Computed values

compound & symmetry & system & theory & remark & result \\
\hline
TiN (titanium(III) nitride) & Fm-3m & ruthenium hopping between interstitial positions & r²SCAN & not checked against measurements & migration barrier (in all three dimensions) 0.67 eV; solution energy at the highest saddle (against bulk Ru) 10.27 eV \\
gas-phase reaction Hf(CH3)2Cp2 + C6H5OH → Hf(OC6H5)(CH3)2Cp + CpH & - & second reactant: a molecular model of a phenolic hydroxyl; surface modeled: an oxidised carbon mask, or a resist & transition-state theory with Eckart tunneling on r2SCAN-D4//ωB97X-D3(BJ) & not checked against measurements; part of the path wasn't followed, so the barrier may be higher & log10 of the rate constant in cm³ molecule⁻¹ s⁻¹ (100 °C, high-pressure limit) -23.6; log10 of the rate constant in cm³ molecule⁻¹ s⁻¹ (200 °C, high-pressure limit) -22.0; log10 of the rate constant in cm³ molecule⁻¹ s⁻¹ (300 °C, high-pressure limit) -21.0; log10 of the rate constant in cm³ molecule⁻¹ s⁻¹ (400 °C, high-pressure limit) -20.3 \\
monoclinic hafnium(IV) oxide & P2_1/c & hafnium-site chromium (Cr_Hf), charge +2, spin 1, about C1 symmetry, nucleus: Hf with 7 O at 2.01 to 2.29 Å, 3.93 Å from the atom with the most spin & DD-PBE0 on HSE06 geometries & hardly checked against measurements for such a metal; a lower, rearranged state exists; the isotropic part lacks core polarization & isotropic ¹⁷⁷Hf hyperfine coupling a -8.81 MHz; axial ¹⁷⁷Hf hyperfine coupling b (A∥ = a + 2b) 0.28 MHz \\
H2S adsorbed on the clean m-ZrO2(-111) surface & - & coverage 0.75 per nm², reacted: split into SH (on Zr) and H (on O), 1 S-H bond opened & ωB97M-V//r2SCAN+rVV10 & not checked against measurements; other products may be lower & reactive adsorption energy from the gas (negative if exothermic) -1.58 eV \\
bare CoSi2(111), ending in a Si-Co-Si trilayer & - & surface Co atom (bonded to H and 7 Si; 0.6 Å below the adsorbate-free surface's top heavy atom) beside reacted AlH3(NMe3) (split into C3H11AlN (on Co and Si) and H (on Co)), coverage 0.91 per nm² & r2SCAN on r2SCAN+rVV10 geometries & other products may be lower & Bader charge of Co (ground state) -0.94 e; Bader charge of Co (with the core hole, counting its charge) -0.68 e \\
bare Co(0001) & - & reaction Hf(NMe2)4 → C8H23HfN4* + H* (by C-H scission; Hf(NMe2)4 = tetrakis(dimethylamido)hafnium) at a full inhibitor layer of acetylacetone (enol) (bound by Hacac → C5H7O2* + ½ H2; 2.7 per nm²), less one molecule per cell,, 1.47 nm² cell, gas at 10 Pa & transition-state theory on r2SCAN+rVV10 & not checked against measurements; assumes that the H is carried off; with estimated vibrations & log10 of the net rate per site in s⁻¹, ignoring competing reactions (150 °C) -3.9; log10 of the net rate per site in s⁻¹, ignoring competing reactions (250 °C) -4.2; log10 of the net rate per site in s⁻¹, ignoring competing reactions (350 °C) -4.3 \\
ML SnSe2 atop polar ML CuInP2Se6 & - & √3×√3 on 1×1 cells, rotated by 30°, the polar layer strained to fit, as the polar layer's dipole switches from away from SnSe2 to toward it & r2SCAN+rVV10 & not checked against measurements & change in energy -1.20 meV/Å²; change in the electrostatic potential step (vacuum above minus below) 0.679 V; change in the conduction band offset (SnSe2's edge minus the polar layer's) -0.264 eV; change in the mean electrostatic potential at SnSe2's atoms relative to the polar layer's 0.318 V \\
the gas-phase dissociative ionization e⁻ + GeOCl → GeO + Cl⁺ + 2 e⁻ & - & - & ωB97M-V//ωB97X-D3(BJ) & not checked against measurements & thermochemical threshold energy at 0 K 14.37 eV \\
gaseous IrMe3⁻ & - & anion of: trimethyliridium & ωB97M-V//ωB97X-D3(BJ) & - & ground-state spin multiplicity 2 \\
SiH3OC(CH3)(CHC(CH3)(O)) on NiSi(111) terminated by both Ni and Si & - & - & rev-vdW-DF2 & a lower, chelated state may have been missed & zero-point energy change on adsorption -0.01 eV; net Bader charge on the adsorbate -1.47 e; work function change on adsorption (one adsorbate per 1.16 nm²) -0.92 eV; highest harmonic wavenumber of the adsorbate 3051 cm-1 \\
HfZrO4 & Pc & vacancy of O next to a vacancy of Zr, polar orthorhombic phase, Hf and Zr in alternate (001) planes, charge -3, spin 1/2, on the O site with 1 Hf and 2 Zr at a mean 2.11 Å, about C1 symmetry, nucleus: O with 2 Hf at 2.13 to 2.22 Å and 2 Zr at 2.13 to 2.33 Å, 2.13 Å from the atom with the most spin & DD-PBE0 on HSE06 geometries & - & isotropic ¹⁷O hyperfine coupling a -15.5 MHz; axial ¹⁷O hyperfine coupling b (A∥ = a + 2b) -5.56 MHz; quadrupole coupling eQVzz/h of ¹⁷O -1.10 MHz; net spin on the atom (in its Voronoi cell) 0.084 electrons \\
gas-phase dissociation Hf(NHMe)(OMe)3 → Hf(NHMe)(OMe)2 + OCH3 & - & - & B2GP-PLYP-D3(BJ)//ωB97X-D3(BJ) & not checked against measurements & bond dissociation energy at 0 K 5.18 eV \\